DFT results

HSE06+D3(BJ) run on interstitial H near the interface of amorphous HfO2 on monolayer WS2, 0.4 Å into the monolayer WS2 from interface 2, bonded to 1 O at charge +1, bonded to 1 Hf at charge -1 (remark: one site in one model; this method missed its lab check) finished: 183W isotropic hyperfine interaction at the main spin-bearing atom, charge state 0 = 51.1 MHz
hybrid DFT (HSE06) run on substitutional W on an In site with added H near the amorphous HfO2/amorphous In3GaZn2O8 interface, 1.3 angstroms inside the In3GaZn2O8 (amorphous) from interface 1 (remark: one site in one model; its depth differs with its charge; this method missed its lab check) finished: 183W isotropic hyperfine interaction at the main spin-bearing atom, charge state +3 = -4.0 MHz
hybrid DFT (HSE06) run on substitutional W on an In site with added H near the amorphous Al2O3/amorphous In3GaZn2O8 interface, 2.5 angstroms inside the In3GaZn2O8 (amorphous) from interface 1 (remark: one site in one model; this method missed its lab check) finished: 183W isotropic hyperfine interaction at the main spin-bearing atom, charge state +3 = -65.9 MHz
hybrid DFT (HSE06) run on W substituting for In, with extra H, close to the interface of amorphous Al2O3 with bixbyite-type In2O3(001), 3.7 Å from interface 1, on the bixbyite In2O3 side (remark: one site in one model; this method missed its lab check) finished: 183W isotropic hyperfine interaction at the main spin-bearing atom, charge state +1 = -177.1 MHz
hybrid DFT (HSE06) run on substitutional W on an Ga site with added H near the amorphous SiO2/amorphous InGaZnO4 interface, 2.7 angstroms inside the InGaZnO4 (amorphous) from interface 1 (remark: one site in one model; this method missed its lab check) finished: 183W isotropic hyperfine interaction at the main spin-bearing atom, charge state 0 = -109.0 MHz